crystal	space group	system	functional	remark	highest zone-center phonon frequency [cm-1]
TiCuGaAl	Pmmm	lattice parameters set to HfCuGaAl values	PBEsol	without LO-TO splitting	310